First-principles data

At the HSE06 hybrid DFT level, Cu2PtRh [P4/mmm] shows a density of states within about 0.4 eV of the Fermi energy of 0.898 states/eV per atom. According to DFT (PBEsol), a Mg-on-In substitution (Mg_In) (12-fold site) in CoDyIn5 [P4/mmm] (1 in every 20 substituted) has a density of states within about 0.4 eV of the Fermi energy of 1.027 states/eV per atom, a spin polarization near EF of -60.22 %, a total spin moment ms of the cell of 18.67 μ_B and a maximum local spin moment of 4.676 μ_B. According to r2SCAN+rVV10, an Al-on-B substitution (Al_B) (site 3 of 4) in B4Co2FeNi [Pm] (1 in every 16 substituted) has a density of states within about 0.4 eV of the Fermi energy of 0.332 states/eV per atom. According to HSE06 hybrid DFT, neutral Pd on the Ag site (Pd_Ag) (6-fold site) in Ag7Ba3Pd2 [C2/m] (supercell size: 36 atoms) has a density of states within about 0.4 eV of the Fermi energy of 0.385 states/eV per atom. According to BLYP, the neutral Si self-interstitial (Si_i) in Al3Co3Si [R-3m] (supercell size: 28 atoms) has a density of states within about 0.4 eV of the Fermi energy of 0.584 states/eV per atom and a maximum local spin moment of 0.002 μ_B. At the MVS level, Ru substituting for Ti in Ti2C [I41/amd] (1 in 16) shows a density of states within about 0.4 eV of the Fermi energy of 0.602 states/eV per atom. According to DFT (PBEsol), a Mo-on-Zr substitution (Mo_Zr) in AgPdZr [P4/nmm] (1 in every 8 substituted) has a density of states within about 0.4 eV of the Fermi energy of 0.519 states/eV per atom. At the HSE06 hybrid DFT level, Zr5Ir3 [P63/mcm] shows a density of states within about 0.4 eV of the Fermi energy of 0.696 states/eV per atom. At the HSE06 hybrid DFT level, a neutral Au vacancy defect (Vac_Au) in AuCuSi [F-43m] (supercell size: 24 atoms) (remark: doubtful: the cell's symmetry or starting geometry may have kept it from a lower structure) shows a density of states within about 0.4 eV of the Fermi energy of 0.315 states/eV per atom. At the DFT (PBEsol) level, Ge substituting for In (14-fold site) in Ca4MgIn3 [R-3m] (1 in 12) shows a density of states within about 0.4 eV of the Fermi energy of 0.479 states/eV per atom. At the DFT (PBEsol) level, a La-on-Nb substitution (La_Nb) (12-fold site) in Nb5Te4 [I4/m] (1 in every 15 substituted) shows a density of states within about 0.4 eV of the Fermi energy of 0.674 states/eV per atom. According to HSE06 hybrid DFT, a neutral Y vacancy defect (Vac_Y) in CuGa4Pd3Y2 [P-4m2] (supercell size: 30 atoms) has a density of states within about 0.4 eV of the Fermi energy of 0.456 states/eV per atom.